Q: What does DFT-r2SCAN give for CuNaB3Se in I4/mmm?
A: The theoretical density is 4.11 g/cc, the E_compound − E_competing phases is 100 meV per atom and the cohesive energy of the solid is 4.63 eV per atom.

Q: What does DFT-HSE06 give for InNaGeO4 in Pnma?
A: The average volume per atom is 12.8 Å³ per atom.

Q: What does r²SCAN's bands fitted to HSE06's (with spin-orbit coupling) give for PbSrTl2Si2Te6 in P-31c (temperature: 600, bands: hse06, carriers: electrons, doping: 19)?
A: The energy gap Eg of the band structure used, at the HSE06+SOC level is 1.14 eV.

Q: What does DFT-r2SCAN give for ZnAlP2N5 in Cm?
A: The formation enthalpy is -0.67 eV per atom.

Task: estimate the DFT-r2SCAN result for Mg7Si2Bi2 in R-3m.
Answer: bulk modulus B0 49 GPa

Task: estimate the DFT-r2SCAN result for WTa2Si6 in C222.
Answer: net magnetic moment μ 0.00 μ_B/atom

Q: What does derived from AMSET without the carriers' screening of phonons (r²SCAN's bands fitted to HSE06's, with spin-orbit coupling), and from the phonons' Boltzmann equation (r²SCAN) give for SnAl2ZnSb4 in I-42m (temperature: 300)?
A: The ZT_max (p-type, T = 600 K, κph scaled from 300 K) is 0.23.

Q: What does r²SCANh give for AlCuSiAs2S in C2221?
A: The calculated minimum direct energy gap is 1.25 eV, the calculated Eg^SOC is 1.24 eV, the theoretical density is 4.14 g/cc and the E_compound − E_competing phases is 41 meV per atom.